r2SCAN molecular dynamics run on ZnGaInO4, O PKA, layered Ga/Zn-ordered phase, axes b < a < c, first shell 1 Ga and 3 In, N = 182, 0 K, initial velocity along [-0.93 1 -0.13], 51° from the nearest neighbour bond, O atom 3.3 Å along the track at 0.7 Å impact parameter (remark: not checked against measurements) finished: stored energy E_stored of the relaxed displacement damage from a primary knock-on atom of 20.6 eV = 5.91 eV
r²SCAN run on WSe2, Se PKA, 2H, struck atom bonded to 3 W, 168-atom supercell, T = 0 K, r2SCAN+rVV10 lattice, kick direction near 3° off [11-20], 47° from pointing at a bonded neighbour, straight-line path 0.2 Å from the Se atom 3.3 Å in front, one run after a 29.7 eV kick (remark: not checked against measurements) finished: E_stored (relaxed defect configuration) = 6.82 eV
r2SCAN molecular dynamics run on WS2, W PKA, 2H polytype, bonded to 6 S, 150-atom supercell at 0 K, r2SCAN+rVV10 lattice, recoil along [-1 0.73 0.27 -0.02], 55° off a bond direction, passing 0.8 Å from the W atom 3.1 Å ahead (remark: not checked against measurements) finished: stored energy E_stored of the relaxed displacement damage from a primary knock-on atom of 51.4 eV = 13.58 eV
r²SCAN run on AlSb (F-43m, No. 216), Al PKA, 144-atom simulation box at 0 K, individual trajectory at recoil energy 9.95 eV, 4 bonded Sb neighbours, impulse along [0.27 -0.77 1] at 48° to the direction towards one of them, Al atom 4.2 Å forward along the recoil axis and 1.1 Å off it (remark: not checked against measurements) finished: E_stored (relaxed defect configuration) = 4.65 eV
PBEsol on r2SCAN geometries run on ordered In0.5Ga0.5As, As PKA, zinc blende, CuAu-type order, NN shell 2 Ga + 2 In, N = 144 atoms, 0 K, recoil direction d = [-1, 0.89, 0.53] at 12° to the nearest bond, impact parameter 0.5 Å w.r.t. the Ga atom 2.4 Å ahead, one trajectory, E_recoil = 10.9 eV (remark: not checked against measurements) finished: E_stored (relaxed defect configuration) = 3.92 eV
RPBE on r2SCAN geometries run on AlF3, Al PKA, α-AlF3, 6 F neighbours, 176-atom supercell at 0 K, PKA direction [-0.73 1 -0.27 0.68], 43° from the closest bond direction, impact parameter 0.8 Å with the F atom 3.6 Å ahead, single trajectory at E_PKA = 29.7 eV (remark: not checked against measurements) finished: E_stored (relaxed defect configuration) = 6.14 eV
PBEsol on r2SCAN geometries run on BN (F-43m), recoiling B atom, bonded to 4 N, 184-atom cell at 0 K, kicked along [-1 1 0.2], 43° from pointing at a bonded neighbour, on a line that passes 0.3 Å from the B atom 2.5 Å ahead, one trajectory after a recoil of 117 eV (remark: not checked against measurements) finished: E_stored (relaxed defect configuration) = 28.96 eV
r2SCAN molecular dynamics run on GaSb (F-43m, No. 216), Sb PKA, PKA coordinated by 4 Ga, 144-atom supercell, 0 K, recoil direction [0.32 -0.48 1], 26° from the direction to a bonded neighbor, impact parameter 1.2 Å with the Ga atom 2.4 Å ahead (remark: not checked against measurements) finished: stored energy E_stored of the relaxed displacement damage from a primary knock-on atom of 11.9 eV = 4.07 eV
RPBE on r2SCAN geometries run on Sb2Te3, recoiling Te atom, tetradymite structure, bonded to 3 Sb, 140-atom cell at 0 K, at r2SCAN+rVV10's lattice, kicked along [-0.48 1 -0.52 -0.01], 46° from pointing at a bonded neighbour, on a line that passes 0.2 Å from the Te atom 4.3 Å ahead, one trajectory after a recoil of 14.3 eV (remark: not checked against measurements) finished: E_stored (relaxed defect configuration) = 3.27 eV
HSE06 on r2SCAN geometries run on AlAs (F-43m), recoiling Al atom, bonded to 4 As, 144-atom cell at 0 K, kicked along [-1 1 0.2], 43° from pointing at a bonded neighbour, on a line that passes 0.6 Å from the Al atom 4.0 Å ahead, one trajectory after a recoil of 10.9 eV (remark: not checked against measurements) finished: E_stored (relaxed defect configuration) = 5.48 eV
PBEsol on r2SCAN geometries run on SiO2, recoiling Si atom, α-quartz structure, bonded to 4 O, 180-atom cell at 0 K, kicked about 3° off [11-20], 56° from pointing at a bonded neighbour, on a line that passes 0.3 Å from the Si atom 4.9 Å ahead, one trajectory after a recoil of 35.7 eV (remark: not checked against measurements) finished: E_stored (relaxed defect configuration) = 6.67 eV
RPBE on r2SCAN geometries run on GaP (F-43m), recoiling Ga atom, bonded to 4 P, 144-atom cell at 0 K, kicked along [-1 1 0.2], 43° from pointing at a bonded neighbour, on a line that passes 0.5 Å from the Ga atom 3.8 Å ahead, one trajectory after a recoil of 13.1 eV (remark: not checked against measurements) finished: E_stored (relaxed defect configuration) = 5.65 eV
HSE06 on r2SCAN geometries run on MgO (Fm-3m, No. 225), O PKA, individual trajectory, 184-atom cell, T = 0 K, struck atom bound to 6 Mg atoms and given 42.8 eV of kinetic energy, directed about 3° from [211] and 33° from the direction of a bonding partner, Mg atom 1.8 Å forward along the recoil axis at a lateral offset of 1.1 Å (remark: not checked against measurements) finished: E_stored (relaxed defect configuration) = 9.73 eV
PBEsol on r2SCAN geometries run on GaN (P63mc, No. 186), N PKA, wurtzite-type, 192-atom supercell at 0 K, one trajectory, recoil atom 4-fold coordinated by Ga, launched with 20.6 eV along [0.19 0.81 -1 0.17], 14° from head-on with a bonding partner, Ga atom 1.9 Å along the launch line and 0.5 Å off it (remark: not checked against measurements) finished: E_stored (relaxed defect configuration) = 5.82 eV
HSE06 on r2SCAN geometries run on MoS2, recoiling Mo atom, 2H polytype, bonded to 6 S, 150-atom cell at 0 K, at r2SCAN+rVV10's lattice, kicked along [0.69 0.31 -1 -0.51], 31° from pointing at a bonded neighbour, on a line that passes 1.2 Å from the S atom 2.1 Å ahead, one trajectory after a recoil of 22.6 eV (remark: not checked against measurements) finished: E_stored (relaxed defect configuration) = 9.20 eV
HSE06 on r2SCAN geometries run on SiC (P63mc, No. 186), Si PKA, 4H, one of the inequivalent sites, 4 bonds to C, 192-atom cell, T = 0 K, recoil ~3° off [000-1], 68° off the vector to a bonded neighbor, impact parameter b = 0.2 Å for C lying 3.1 Å ahead, E_PKA = 42.8 eV, single run (remark: not checked against measurements) finished: E_stored (relaxed defect configuration) = 6.44 eV
r²SCAN run on InP (F-43m, No. 216), P PKA, primary knock-on atom with 4 bonds to In, given 14.3 eV of kinetic energy along [-0.2 -1 -0.57], 29° from head-on with a bonded neighbor, aimed 1.2 Å wide of the In atom 2.2 Å ahead, one 144-atom simulation at 0 K (remark: not checked against measurements) finished: E_stored (relaxed defect configuration) = 5.24 eV